We ran DFT (LDA) on tetragonal ordered Rb0.5Na0.5LiS in P4mm and found that its cell volume per atom is 20.3 A^3/atom.
When Nb2VRh in P4/mmm (+1.5% biaxial strain in the (001) plane) is calculated with SG4 (remark: without LO-TO splitting), the top zone-centre optical mode is 272 1/cm.
When MgSnP2O8 in C2/m is calculated with DFT-r2SCAN (remark: without LO-TO splitting), the top zone-centre optical mode is 1245 1/cm.
We ran DFT-PBEsol on tetragonal TiSi in P4/mmm (remark: doubtful: the cell is unstable against strain in DFT) and found that its C11 is 274.8 GPa, its C12 is 46.15 GPa, its C13 is 107.5 GPa, its C33 is 271.8 GPa and its C44 is 92.59 GPa.